Task: estimate the r2SCAN+U result for Ac2CoFeO6 (Fm-3m).
Answer: conduction-band effective mass 1.15 m_0

In experiments on TeO2 (P41212), the static permittivity is 23.4 (single crystal, 298 K).
Q: What does r2SCAN+rVV10 give for TeO2 (P212121)?
A: The static dielectric constant is 16.

Q: What does r2SCAN+rVV10 give for Cs$_{3}$GeI$_{3}$Br$_{2}$ (Cmcm)?
A: The net magnetic moment μ is 0.0 μB per atom.

Task: estimate the HSE06 hybrid DFT result for Sn2(BF4)F3 (C2/c).
Answer: theoretical band gap 5.2 eV